Ca1 Rh2 Si1 (P63/mmc, No. 194), (0001)-oriented surface | r2SCAN meta-GGA | WF 2.82 eV
N1 Ni3 (P6322, No. 182), (11-21)-oriented surface, spin-paired calculation | r2SCAN meta-GGA | WF 5.12 eV
Al1 Fe6 Ga2 (C2/m, No. 12), (010)-oriented surface | r2SCAN meta-GGA | WF 4.70 eV
Ge1 Hf2 (I4/mcm, No. 140), (211)-oriented surface | DFT (PBEsol) | WF 4.23 eV